Simulation summary

[rev-vdW-DF2] SiHI3 adsorbed on Si-terminated ZrSi2(021) (axes c < a < b) (remark: some starts fell apart, so it may be short-lived): shortest bond from adsorbate I to surface Zr = 3.22 Å, longest I-Si bond length within the adsorbate = 2.52 Å, Si-H bond length within the adsorbate = 1.49 Å